interstitial H in a stack of amorphous SiO2 between Ru(0001) electrodes with 1.1 more O per nm² (1.1 Å from the electrode's outer plane at interface 1, 10.5×10¹³ per cm²) was studied in DFT-PBEsol (remark: one site in one model; only its sign was checked against measurements), where its Δφ_bn (positive if EWF rises) equals 0.01 eV.
A complex of hydrogen at an interstitial site and a silicon substitutional on boron in hexagonal boron nitride (experimental lattice constants, q = 0, C_3v point group) was studied in RPBE, where its H–Si bond length at the defect equals 1.447 Å.